According to r2SCAN+rVV10, the (11-20) face of MoSe<sub>2</sub> (molybdenum diselenide) in R3m, rhombohedral has a surface energy γ of 1.88 J/m^2.

According to r²SCAN, the (110) BCo<sub>5</sub>Ge<sub>2</sub> surface in I4/mcm, tetragonal has a surface energy γ of 1.58 J/m^2.